DFT results

Formula & Case & Method & Remark & Quadrupole coupling constant C_Q of ¹¹⁵In [MHz] \\
\hline
non-crystalline In–Ga–Zn oxide with [In]:[Ga]:[Zn] = 3:1:1 & In atom (bonded to 5 O; 2.79 Å from the defect) at interstitial H (charge -1; as a hydroxyl; nearest metals In at 2.7 Å, In at 2.7 Å, In at 2.7 Å, In at 2.8 Å and Ga at 3.1 Å) & HSE06 on r²SCAN geometries & such values missed their lab check, which had only other elements; a learned potential made the glass; metals trap two of the electrons, and in HSE06 such forms are almost never as stable as charge +1; includes a lasting rearrangement of the glass; the sign means little, as η is near 1 & -124 \\
non-crystalline In–Ga–Zn oxide with [In]:[Ga]:[Zn] = 1:2:1 & In atom (bonded to 4 O; to 5 O without the defect; 2.37 Å from the defect) at an O vacancy (charge +2; the missing O was bonded to 1 In and 2 Ga; nearest metals Ga at 2.0 Å, In at 2.4 Å, Ga at 3.0 Å, Ga at 3.1 Å and Ga at 3.2 Å) & LAK on r²SCAN geometries & such values missed their lab check, which had only other elements; a learned potential made the glass & 293 \\